transition-state theory on HSE06-D3(BJ)//r²SCAN+rVV10 gives the reaction SiHCl3(g) → SiCl3* + H* (dissociative adsorption; SiCl3 goes to the Si rest atom and H to the Si adatom) at an adatom and the nearest rest atom (bare Si and bare Si) on clean Si(111)-2×2 with adatoms (1.54 nm² surface cell) (remark: r2SCAN+rVV10 missed its lab check on barriers; a barrierless path may exist) a log10(r/s⁻¹) per free site from the gas at 1 Torr and 400 °C of 2.6, a log10(r/s⁻¹) per free site from the gas at 1 Torr and 600 °C of 2.4, a log10(r/s⁻¹) per free site from the gas at 1 Torr and 800 °C of 2.2, a log10(r/s⁻¹) per free site from the gas at 1 Torr and 1000 °C of 2.2, a lg(k/s⁻¹) for passage over the barrier from the adsorbed state at 400 °C of 9.4 and a lg(k/s⁻¹) for passage over the barrier from the adsorbed state at 600 °C of 9.9.